DFT results

We ran LDA on In3GaAl8As12 [Cm] (remark: doubtful: it includes the strain energy of another functional's geometry) and found that its ΔE$_{mix}$ vs. Imm2 InAl$_{2}$As$_{3}$ and Imm2 GaAl$_{2}$As$_{3}$ is 2.066 meV atom⁻¹. When Au$_{3}$Cu [I4/mmm, #139] is calculated with MACE-MPA-0 (machine-learned potential), the formation energy is -0.01 eV/atom. In the lab, Au3Cu (phase not stated) shows a formation enthalpy of -16.1 kJ/mol, or -0.0417 eV/atom (298 K). When the (001) ZrSnO$_{4}$ surface [C2/c, #15] (slab thickness = 7.6 Å) is calculated with HISS, the computed bandgap energy is 4.93 eV. We ran r2SCAN on Ca6SeTe4S [C2/m] and found that its average volume per atom is 29.9 Å^3/atom. When a bismuth atom occupying a germanium lattice site (site 3 of 3) in Sn$_{2}$Ge$_{3}$Te$_{5}$ [R3m, #160] (8.33% Bi-doped) is calculated with HSE06, the computed maximum bandgap in the neighbourhood of the Fermi energy is 0.518 eV and the computed energy gap between occupied and unoccupied states is 0.000 eV. When Ti$_{6}$W$_{3}$CoNi$_{2}$ [Cmmm, #65] is calculated with PBEsol, the bulk modulus is 189 GPa. We ran PBEsol+DMFT on FeCo$_{2}$Pt$_{5}$Ni$_{2}$ [P2/m, #10] and found that its computed bandgap energy is 0.00 eV. When NiAgIn$_{4}$ [P4/mmm, #123] is calculated with vdW-DF3-opt2, the D(E) averaged from about 0.4 eV below to about 0.4 eV above E$_{F}$ is 0.418 states/eV per atom. When the (11-20) AuSnAs surface [P3m1, #156] (slab thickness = 5.9 Å) is calculated with r2SCAN, the computed bandgap energy is 0.00 eV. We ran r2SCAN on a neutral Ba vacancy in BaYCu2Ge2 [P-3m1] (24-atom cell, from the pure elements) and found that its E$_{form}$ is 3.42 eV. We ran r2SCAN on a cadmium atom occupying a magnesium lattice site in Mg$_{3}$Co$_{4}$Si$_{4}$ [I-43m, #217] (1-in-12 replacement) and found that its substitution energy is 0.87 eV. When Re substituting for Ta in Ta2GaC MAX phase [P63/mmc] (1 in 16) is calculated with r2SCAN, the a is 3.113 Å, the unit-cell parameter c is 13.42 Å, the mean distance between the dopant and its 3 nearest neighbours is 2.134 Å and the change in average atomic volume is -0.615 %. We ran HSE06 on the (110) MgRh$_{5}$Zn$_{4}$ surface [P4/mmm, #123] (slab thickness = 8.5 Å) (remark: doubtful) and found that its D(E) averaged from about 0.2 eV below to about 0.2 eV above E$_{F}$ is 0.359 states/eV per atom. We ran HSE06 on a thin (10-10)-oriented layer of RuB (ruthenium monoboride) (≈12 Å thick, B → Ga substitution at the outermost B sites) (remark: doubtful) and found that its work function is 4.14 eV. We ran PBEsol on a neutral Al vacancy in Mg2TaAlB8 [P6/mmm] (48-atom cell) and found that its D(E) averaged from about 0.4 eV below to about 0.4 eV above E$_{F}$ is 0.203 states/eV per atom. We ran r2SCAN on a scandium atom occupying a copper lattice site in CaCu$_{2}$O$_{3}$ [Pmmn, #59] (12.5% Sc-doped) and found that its a is 3.941 Å, its length of lattice vector b is 11.09 Å, its unit-cell parameter c is 3.308 Å, its mean distance between the dopant and its 4 nearest neighbours is 2.070 Å and its change in average atomic volume is -2.000 %.